- cubic Laves phase LaAl2 [Fd-3m], (100) surface: r²SCAN work function 3.15 eV
- TaNi2Pt [Pmn21], (100) surface, no spin: r²SCAN work function 4.93 eV
- Mg2TiO3 [P-6m2], (11-23) surface: r²SCAN work function 3.24 eV
- NiPd3Si4 [C2/m], (31-1) surface, no spin: r²SCAN work function 4.82 eV
- Ti2VBC2 [Cmcm], (111) surface: r²SCAN work function 4.34 eV
- N<sub>2</sub>ScTa<sub>2</sub>(01-15) slab [R-3m]: r²SCAN work function 3.22 eV
- Mo<sub>2</sub>Ru<sub>2</sub>Ti<sub>3</sub>(10-10) slab [R-3m]: r²SCAN work function 3.78 eV
- Nb4In2C3 [P-3m1], (0001) surface: r2SCAN+rVV10 work function 4.18 eV
- Al<sub>2</sub>B<sub>2</sub>Si(11-20) slab [P6<sub>3</sub>cm]: r²SCAN work function 4.18 eV
- Fe<sub>3</sub>NiZr<sub>2</sub>(10-12) slab [P6<sub>3</sub>/mmc]: r²SCAN work function 3.62 eV
- IrZr(1 1 -1) slab [P2<sub>1</sub>/m]: r²SCAN work function 4.14 eV
- TaW4GeB2 [I4/mcm], (100) surface: r²SCAN work function 4.39 eV
- HfTi2O [Cmmm], (100) surface: r²SCAN work function 4.00 eV
- hexagonal NTa<sub>2</sub>(11-21) slab [P-31m]: r²SCAN work function 4.18 eV
- In<sub>8</sub>NiSe<sub>6</sub>(1 1 0) slab [Pnnm], spin-restricted: r2SCAN+rVV10 work function 4.55 eV
- CN<sub>3</sub>Ta<sub>4</sub>(10-12) slab [P6<sub>3</sub>/mmc]: PBEsol work function 4.29 eV
- InSb<sub>2</sub>Se<sub>6</sub>(10-12) slab [P-31m]: r2SCAN+rVV10 work function 5.60 eV
- B<sub>3</sub>OsRu<sub>2</sub>Zr<sub>3</sub>(2 0 1) slab [Pmma]: r²SCAN work function 4.18 eV
- K2WO3 [Immm], (001) surface: r2SCAN+rVV10 work function 0.98 eV
- Au<sub>2</sub>CuZr<sub>6</sub>(1 3 3) slab [Fmmm]: PBEsol work function 3.92 eV
- Y2AlSi2 [Immm], (011) surface: r²SCAN work function 4.33 eV
- AlNb<sub>4</sub>(1 1 5) slab [Fmmm]: r²SCAN work function 4.44 eV
- Y2OsRh [Fm-3m], (111) surface: r²SCAN work function 3.40 eV
- Ga<sub>4</sub>PtRu<sub>2</sub>(1 0 7) slab [I4/mmm]: r²SCAN work function 4.68 eV